First-principles data

## In-As bond oxidation in an aqueous medium with H2O2 as the oxidizing agent (InAs represented by an In(OH)2(H2O)-AsH2 cluster), multistep oxidation in 1 M etchant with 4 extra explicit solvent waters
PBE0-D3(BJ)/SMD//B3LYP-D4 results
remark: this method missed its lab check; the vibrations don't confirm a saddle; includes the metal's uptake of water; the metal may hold too few waters
Gibbs energy of the third transition state relative to the separated reactants (In-As breaks, 25 °C): -255.6 kJ/mol

## the aqueous cleavage of the Si-N bond of Si(OSi(OH)3)(OH)2-NHSiH3 (a cluster model of nitride with silica on it) by water (helped by NH3), 3 further explicit waters, etchant at 1 mol/L, associative path
LC-ωPBE-D3(BJ)/SMD//B3LYP-D4 results
remark: this method missed its lab check; in ωB97M-V/SMD it lies below a neighboring minimum, so is no barrier from that side
Gibbs energy of the third transition state relative to the separated reactants (Si-N breaks, 25 °C): 22.8 kJ/mol